DFT results

formula; case; method; remark; result
a-SiO2 surface with OH coverage of 4.1 nm⁻²; etch step (*O)3SiF + PF3(g) → (*O)2SiF2 + *OPF2 (PF3 breaking the Si-O back bond), at the silicon atom that originally has one 1.58 Å Si-F bond and 1.60, 1.61 and 1.63 Å Si-O bonds, losing the 1.63 Å bond, 1.45 nm² per cell; HSE06-D3(BJ)//r²SCAN+rVV10 with a CCSD(T) cluster correction; "r2SCAN+rVV10 missed its lab check on barriers; one patch of a glass that a learned potential made; one site of one small amorphous model; the reference surface relaxed to a lower form; the surface is metastable, as it has a lower form"; "E_act (adsorbed reactants → TS) 2.31 eV; relative TS energy (separated reactants = 0) 1.88 eV; energy barrier for the reverse reaction 3.18 eV; overall barrier height (largest energy of any state relative to any preceding state) 2.31 eV"
Si0.5Ge0.5(100)-(2×1), with one Cl on each dimer atom; "etch step (*Si)SiCl3 + HCl(g) → *SiH + SiCl4(g) (HCl breaking the last Si-Si back bond; once the site has reacted with 2 Cl2), 1.22 nm² cell"; HSE06-D3(BJ)//r²SCAN+rVV10 with a ωB97M-V cluster correction; "r2SCAN+rVV10 missed its lab check on barriers; a barrierless path may exist; a higher saddle may lie on the way; includes the strain of a crowded layer; one random arrangement of the alloy; other bonds change too; the saddle covers only a later part of the step"; "Ea from the initial state of the path 1.13 eV; transition-state energy vs. reactants at infinite separation 0.04 eV"